Computed values

Within TM, the Pb2SeO4F2(001) surface (C2/c) (8.3 Å thick film) is found to have an electron affinity of 2.35 eV. intermetallic TaW2Mo8 (C2/m) was studied in r²SCAN, where its DOS within ~0.4 eV of E_F equals 0.505 states/eV per atom. Within GGA-PBEsol, the MAX-phase Ti2GaC(11-20) surface (4.6 Å thick film) is found to have a surface energy of 2.61 J/m2. Within r²SCAN, Bi substituting for S (site 2 of 2) in a sheet of Sn3S5Se (1 in 20) is found to have a substitutional energy of 2.46 eV.